Simulation summary

MgO (Fm-3m), interstitial Ni, neutral by r2SCAN meta-GGA (remark: rough, as an atom is too loosely held to be harmonic) -> stretching force constant between Ni and O (the 2 nearest O) 17.0 eV/Å², stretching force constant between Ni and Mg (the 2 nearest Mg) 13.8 eV/Å²